Computed values

delafossite CuAlO2 [R-3m, no. 166], biaxial ε∥ = +1.6%, (0001) plane; GW (G₀W₀@PBE); calculated bandgap energy: 3.19 eV
LaMnPS [P4/nmm, no. 129]; DFT-PBEsol; magnetic moment per atom: 0.42 μB per atom
ZrTi3O8 [P3m1]; MACE-MPA-0 (machine-learned potential); mean atomic volume: 26.5 Å^3/atom
NbSnS4 [P-3m1, no. 164]; PBE+D3(BJ); enthalpy of formation: -0.78 eV per atom
Si2GeO6 [C222, no. 21], biaxial ε∥ = -2%, (010) plane; rigid-ion Morse (force field); mean atomic volume: 14.6 Å^3/atom
SnPbSi14 [P-42m], on the lattice of SnGeSi14; PBE0; calculated minimum direct band gap: 1.043 eV
Y2AlN3 [Immm, no. 71]; DFT-HSE06; calculated bandgap energy: 1.65 eV
ZrWO5 [I4mm, no. 107], under 20 GPa; HSE06@PBE; calculated bandgap energy: 3.35 eV